formula	space group	method	result
Cs2Co2PtSe4	#69	r2SCAN+rVV10 shifted to the HSE06 gap	refractive index n_a at 589 nm 3.23; refractive index for 589 nm light polarised parallel to the b-axis 3.07; refractive index along the c axis at 589 nm 2.65
C12H9AuCl3N3	#2	r2SCAN+rVV10 shifted to the HSE06 gap	RI at 589 nm (vibration direction 47° from a) 1.83; refractive index n at 23° from [010] (λ = 589 nm) 2.08; refractive index at 589 nm in another direction 47° from the a axis 2.18
PdAlCr4S8	#119	r2SCAN shifted to the HSE06 gap	refractive index perpendicular to the c axis at 589 nm 3.63; refractive index along the c axis at 589 nm 3.75
Na3Ce2PuS6	C2/m	r2SCAN shifted to the HSE06 gap	refractive index at 589 nm nearly normal to the ab plane 2.03; refractive index for 589 nm light polarised parallel to the b-axis 2.19; RI at 589 nm (vibration direction 3° from a) 2.23
CaSn2S4	#62	r2SCAN+rVV10 shifted to the HSE06 gap	refractive index n_a at 589 nm 2.86; refractive index for 589 nm light polarised parallel to the b-axis 2.83; refractive index along the c axis at 589 nm 2.96
Ni2FePaO6	#146	r2SCAN+U shifted to the HSE06 gap	refractive index perpendicular to the c axis at 589 nm 2.30; refractive index along the c axis at 589 nm 2.29
AgNi2GaF8	#65	r2SCAN+U shifted to the HSE06 gap	refractive index n_a at 589 nm 1.56; refractive index for 589 nm light polarised parallel to the b-axis 1.57; refractive index along the c axis at 589 nm 1.59
Rb3Y2ScSe6	#12	r2SCAN+rVV10 shifted to the HSE06 gap	refractive index along c* at a wavelength of 589 nm 2.34; refractive index for 589 nm light polarised parallel to the b-axis 2.50; refractive index n_a at 589 nm 2.50